| Compound | Symmetry | Case | Method | Remark | Defect formation enthalpy ΔH$_f$ [eV] |
|---|---|---|---|---|---|
| YSc2In3N6 | P4mm | neutral Sc vacancy (site 1 of 2), 48-atom cell, from the pure elements | GGA-PBEsol | doubtful | 9.2 |
| rhombohedral NbW$_7$ | R-3m | neutral W-on-Nb antisite (WNb), in the niobium-rich limit, using a cell of 32 atoms | GGA-PBEsol | - | 0.3 |
| monoclinic ordered TiTa$_{0.25}$Nb$_{0.75}$C$_2$ | C2/m | neutral Ta-on-Ti antisite (TaTi) (site 1 of 2), supercell size: 48 atoms, reference: pure elements | GGA-PBEsol | - | 0.4 |
| rhombohedral ordered Sc$_{0.4}$In$_{0.6}$N | R3m | neutral Sc vacancy (VSc) (site 2 of 2), supercell size: 30 atoms, reference: pure elements | HSE | doubtful: it includes the strain energy of another functional's geometry | 10.2 |
| Pd12In3Sb | P4/mmm | neutral H interstitial, 32-atom cell, from the pure elements | r2SCAN+SOC | - | -0.3 |
| tetragonal Mg$_6$CrNiO$_8$ | P4/mmm | neutral Mg vacancy (VMg) (site 1 of 3), supercell size: 32 atoms, reference: pure elements | GGA-PBEsol | - | 3.9 |
| tetragonal SrMgPd$_5$P$_2$ | P4/mmm | neutral native Mg interstitial ($\mathrm{Mg_{i}}$), supercell size: 36 atoms, reference: pure elements | HSE | doubtful: it includes the strain energy of another functional's geometry | 2.4 |
| InTeI | C2/m | neutral Te-on-I antisite, 36-atom cell, from the pure elements | rVV10 | - | 1.9 |